First-principles data

| crystal | space group | method | remark | result |
|---|---|---|---|---|
| Bi3GaK6 | P21/m, #11 | r2SCAN+rVV10 | - | volume 37.9 Å³/atom |
| TiPd6In | P4/mmm | r2SCAN | metallic, and in good metals electrons carry most of the heat | electronic thermal conductivity by Wiedemann Franz at 300 K 47 W/(m K); bulk over shear modulus 2.65; longitudinal sound speed 4.94 km/s; transverse sound speed 2.47 km/s; mean sound speed 2.77 km/s; Debye temperature 332 K; minimum lattice thermal conductivity 0.89 W/(m K) |